Computed values

formula & symmetry & case & theory & result \\
\hline
PdPtSn4 & P4/mmm & - & DFT-LDA & computed electronic band gap 0.00 eV \\
tetragonal Mg3 O4 Zn1 & P4/nmm & point defect F(O) (site 1 of 4), 12.5% F substitution & r²SCAN & unit-cell parameter a 3.025 Å; lattice constant c 17.30 Å; average distance from the dopant site to its 6 nearest neighbors 2.245 Å; relative change in volume per atom 5.175 % \\